Simulation summary

Q: What does r²SCAN give for LaPdAs in P-6m2?
A: The ⟨ε2^inter⟩ (800–2500 nm) is 5.2.

Task: estimate the r²SCAN result for Ti3C2S in P63/mmc.
Answer: ⟨ε2^inter⟩ (800–2500 nm) 38

Task: estimate the r²SCAN result for La2AgC in Cmcm.
Answer: ⟨ε2^inter⟩ (800–2500 nm) 17

Q: What does r²SCAN give for Pd6Pt2Ge in P-1?
A: The ⟨ε2^inter⟩ (800–2500 nm) is 64.

Task: estimate the r²SCAN result for ZrRhIrCu in Pmmm.
Answer: ⟨ε2^inter⟩ (800–2500 nm) 24

Q: What does r²SCAN give for CaAu8In2 in C2/m?
A: The ⟨ε2^inter⟩ (800–2500 nm) is 61.

Q: What does r²SCAN give for Ti2Zn2Al7 in C2/m?
A: The ⟨ε2^inter⟩ (800–2500 nm) is 39.

Task: estimate the r²SCAN result for Ca2ScRh4As3 in P-4m2.
Answer: ⟨ε2^inter⟩ (800–2500 nm) 31

Q: What does r²SCAN give for Y3PtAl3Si2 in P-62m?
A: The ⟨ε2^inter⟩ (800–2500 nm) is 16.

Task: estimate the r²SCAN result for V5Ru2Ir in I4/mmm.
Answer: ⟨ε2^inter⟩ (800–2500 nm) 43

Q: What does r²SCAN give for CaScAu2Ga2 in P-3m1?
A: The ⟨ε2^inter⟩ (800–2500 nm) is 15.

Task: estimate the r2SCAN+rVV10 result for Na2CuSb2 in C2/m.
Answer: ⟨ε2^inter⟩ (800–2500 nm) 8.0

Q: What does r²SCAN give for VMn3Ru4 in Pmmm?
A: The ⟨ε2^inter⟩ (800–2500 nm) is 43.

Task: estimate the r2SCAN+rVV10 result for Y2Sb in I4/mmm.
Answer: ⟨ε2^inter⟩ (800–2500 nm) 19

Task: estimate the r²SCAN result for ScRhAl5 in P4/mmm.
Answer: ⟨ε2^inter⟩ (800–2500 nm) 19

Task: estimate the r²SCAN result for Pd5Au4Zn in P4/mmm.
Answer: ⟨ε2^inter⟩ (800–2500 nm) 27